DFT results

Calculations on ZrTiPd (space group Cmcm) with PBEsol yield a mean atomic volume of 17.6 Å3/atom.
With GW (G₀W₀@r2SCAN), we obtain for CdZrSeO6 (space group P312) (on the lattice of CdTiSeO6) a calculated E_gap of 3.85 eV.
With r2SCAN+rVV10, we obtain for TaRuAl (space group Imma) an E_f of -0.39 eV atom⁻¹.
Calculations on SrSnSO6 (space group P312) with HSE06 yield an electron band mass of 0.43 m₀.